Compound & Symmetry & Functional & Density of states within about 0.4 eV of the Fermi level [states/eV per atom] \\
\hline
WTaSe4 & P-3m1 & r2SCAN & 0.345 \\